Simulation summary

Compound, Space group, Theory, Plasma frequency [eV], Rms Fermi velocity [×10⁵ m/s], Resistivity times mean free path [×10⁻¹⁶ Ω m²], Lowest plasma frequency [eV], Highest plasma frequency [eV], Resistivity times mean free path along best axis [×10⁻¹⁶ Ω m²]
Pt2Pd6W, C2/m, r2SCAN meta-GGA, 3.80, 3.48, 13.2, 3.28, 4.11, 11.5